Crystal	Space group	Case	Functional	Remark	Result	experimental value
In2GeSiO7	Cm	+2% biaxial strain in the (001) plane	GGA-PBEsol	-	ΔE vs. the undeformed cell 4.392 meV per atom; half-trace of the in-plane stress tensor (compression negative) 3.150 GPa	-
trigonal ZrSnS4	P-3m1	-	r2SCAN+D3(BJ)	without LO-TO splitting	maximum zone-center phonon frequency (no LO-TO splitting) 360 cm⁻¹	-
orthorhombic CdZnSeTe	Pmm2	(001) plane strained biaxially by -1%	rev-vdW-DF2	-	ΔE vs. the undeformed cell 0.859 meV per atom; half-trace of the in-plane stress tensor (compression negative) -0.488 GPa	-
tetragonal K2TaNbO6	P4/mmm	-	r²SCAN	-	calculated band-gap energy 1.98 eV	KTa0.5Nb0.5O3 (alloy): band gap 3.6 eV
cubic NiGaAs	F-43m	-	SevenNet-0 (machine-learned potential)	-	B0 105 GPa	-
tetragonal CoIr3Ni2Si3	I-4m2	-	LDA	-	magnetic moment per atom 0.15 Bohr magnetons per atom	-
ScGe2SbTe5	P3m1	-	GGA-PBE	doubtful	electron band mass 0.23 m0	-
monoclinic InScAl2Se6	Cm	-	MACE-MPA-0+D3(BJ) (machine-learned potential)	-	lowest optical phonon frequency at Γ (imaginary shown as negative) 39.55 cm⁻¹	-
TaNbN	P3m1	-	GGA-PBE	without LO-TO splitting	maximum zone-center phonon frequency (no LO-TO splitting) 534 cm⁻¹	-
trigonal In4PAs2Sb	P3m1	-	MACE-MPA-0+D3(BJ) (machine-learned potential)	-	elastic tensor component C44 17.73 GPa; Hill-averaged Poisson ratio 0.338; empirically estimated Vickers hardness 3.041 GPa; speed of sound (longitudinal, polycrystalline) 3.913 km/s; transverse acoustic velocity vT in polycrystalline form 1.934 km/s; Debye characteristic temperature from elastic data 209.5 K	-
monoclinic In4Te2SeS	Cm	(100) biaxial strain, ε∥ = -2.25%, ε⊥ = 0	PET-OMat-S (machine-learned potential)	-	ΔE vs. the undeformed cell 6.029 meV per atom; half-trace of the in-plane stress tensor (compression negative) -1.445 GPa	-
β-ZrSi	Cmcm	-1.5% biaxial strain in the (010) plane	MACE-MPA-0 (machine-learned potential)	-	ΔE vs. the undeformed cell 10.03 meV per atom; half-trace of the in-plane stress tensor (compression negative) -6.335 GPa	-
trigonal Cd7ZnS8	P3m1	(11-20) plane strained biaxially by +1.6%	GGA-PBEsol	-	lattice parameter a 4.102 Å; lattice parameter c 27.11 Å; density 4.741 g/cc; mean nearest-neighbour (NN) spacing 2.490 Å; shortest S nearest-neighbour distance 2.338 Å; longest S–neighbour distance in the first coordination sphere 2.541 Å	-
tetragonal Ca6SnGeO2	P4/mmm	(001) plane strained biaxially by -1.2%	GGA-PBEsol	-	(001) out-of-plane strain 0.653 %	-
trigonal Ga2SiTe	P3m1	(0001) plane strained biaxially by -1%	LDA	-	lowest optical phonon frequency at Γ (imaginary shown as negative) 42.90 cm⁻¹	-
orthorhombic Al4As3Sb	Pmm2	-	GGA-PBE	-	longest Sb–neighbour distance in the first coordination sphere 2.662 Å	-